First-principles data

rev-vdW-DF2 gives B<sub>2</sub>GaN<sub>2</sub>P (Cm) (remark: doubtful) a conduction-band effective mass of 0.78 mₑ.
rev-vdW-DF2 gives S<sub>4</sub>SiSn<sub>2</sub> (P2<sub>1</sub>/c) (+4.5% uniaxial strain along [010], other dimensions held) (remark: doubtful) a conduction-band effective mass of 0.86 mₑ.
PBE gives tetragonal O<sub>2</sub>Zr a conduction-band effective mass of 0.79 mₑ.
r2SCAN gives GaVC2 (Cm, #8) a conduction-band effective mass of 1.30 mₑ.
AM05 predicts that the sodium tin phosphide NaSnP (P6<sub>3</sub>mc) has a conduction-band effective mass of 0.28 mₑ.
LDA gives SnGeSi2O8 (C2/m) a conduction-band effective mass of 0.31 mₑ.
PBEsol gives sillimanite (Al2SiO5) (Pnma) (+2% uniaxial strain along [001]) a conduction-band effective mass of 0.41 mₑ.
PBE predicts that Lu2SSe2 (P-6m2) has a conduction-band effective mass of 1.08 mₑ.
PBEsol gives Al<sub>5</sub>As<sub>4</sub>InP<sub>2</sub> (Pmm2) (-2.4% biaxial strain in the (010) plane) a conduction-band effective mass of 0.38 mₑ.
PBEsol gives InGaAl2P4 (Pm) (+1.5% uniaxial strain along [010]) a conduction-band effective mass of 0.28 mₑ.
PBEsol gives ordered AgAlSe<sub>0.5</sub>S<sub>1.5</sub> (C2) a conduction-band effective mass of 0.19 mₑ.
PBEsol gives Sc5InN6 (P2/m) (+2.4% biaxial strain in the (001) plane) a conduction-band effective mass of 0.27 mₑ.
PBE gives a two-dimensional crystal of gold chloride AuCl (+0.5% biaxial strain in its plane) a conduction-band effective mass of 2.60 mₑ.
PBE predicts that monoclinic AlNbO<sub>4</sub> (C2/m) (+0.5% uniaxial strain along [100]) (remark: doubtful) has a conduction-band effective mass of 1.42 mₑ.
r2SCAN gives AgBF<sub>4</sub> (Cmcm) a conduction-band effective mass of 0.64 mₑ.
LDA predicts that the zinc lead oxide Zn<sub>3</sub>PbO<sub>4</sub> (R3m) has a conduction-band effective mass of 0.18 mₑ.
SCAN predicts that ordered Sc<sub>0.25</sub>Ga<sub>0.25</sub>Al<sub>0.5</sub>N (P4/mmm) has a conduction-band effective mass of 0.28 mₑ.
BLYP gives a two-dimensional structure of vanadium rhenium sulfide VReS4 (+2% in-plane biaxial strain) a conduction-band effective mass of 0.54 mₑ.
PBEsol predicts that LaBi2ScO6 (R3) has a conduction-band effective mass of 0.97 mₑ.
PBE gives ordered Sn<sub>0.5</sub>Si<sub>0.5</sub>O<sub>2</sub> (I4<sub>1</sub>md) (+1% uniaxial strain along [001]) a conduction-band effective mass of 0.26 mₑ.
PBE predicts that SrCaO2 (P-6m2) (+2% uniaxial strain along [1-100]) (remark: doubtful) has a conduction-band effective mass of 0.76 mₑ.
PBE gives ScLaBiAlO6 (R3) a conduction-band effective mass of 1.78 mₑ.
LDA predicts that CGe<sub>2</sub>N<sub>4</sub>O<sub>2</sub>Si (P1) has a conduction-band effective mass of 0.60 mₑ.
LDA gives In5ScN6 (Cm) a conduction-band effective mass of 0.08 mₑ.